With HSE06+rVV10 on r2SCAN+rVV10 geometries, we obtain for lone vanadium atom on a free-standing one-layer h-BN membrane with a 21.8° pentagon/heptagon tilt grain boundary of the N-N bonded type (adsorption from the upper side, 96 sheet atoms per supercell) (remark: the cell has a second, opposite boundary) an ε_HOMO relative to E_vac on the atom's side of -3.96 eV and a LUMO energy referenced to vacuum at the atom-bearing face of -1.91 eV.
Calculations on the reaction AlH2Cl* → AlH2* + Cl* on Al/Cu-terminated η2-CuAl(001) (axes b < c < a) with rev-vdW-DF2 (remark: this method puts whole depositions too far uphill) yield a reaction energy at infinite separation of the adsorbed species of 0.02 eV.
Calculations on a surface Hf atom (bonded to 7 O, and to N of the adsorbate; 1.8 Å below the adsorbate-free surface's top heavy atom) beside intact adsorbed NH on hydroxylated monoclinic HfO2(-111), with 2.3 terminal OH and 2.3 bridging OH per nm² (coverage 0.76 per nm²) with PBEsol ΔSCF on r2SCAN+rVV10 geometries (remark: its lab check passed, but had no case like this; its calibration, in a metal, may not carry over; less sure for a transition metal in a compound) yield an EB(Hf 4f7/2) (adsorbate-free surface E_vac = 0, calibrated to one experimental line) of 21.07 eV.
With r2SCAN molecular dynamics, we obtain for one impact of a neutral 25 eV O atom on clean Ru(0001) surface (normal incidence, aimed 0.1 Å from the topmost Ru atom, impact parameters 0.10 Å to top-layer Ru and 1.48 Å to Ru lying 2.0 Å below the top, slab temperature 0 K, depth measured from the topmost host atom (negative above it)) (remark: the pseudopotentials make the closest collision's repulsion too high; one trajectory, not a mean) a slab kinetic energy at 0.5 fs of 0.00 eV, a slab kinetic energy at 4.1 fs of 0.00 eV, a slab kinetic energy at 7.6 fs of 0.02 eV, a slab kinetic energy at 11.9 fs of 1.24 eV, a slab kinetic energy at 12.5 fs of 2.80 eV and a slab kinetic energy at 17.8 fs of 11.24 eV.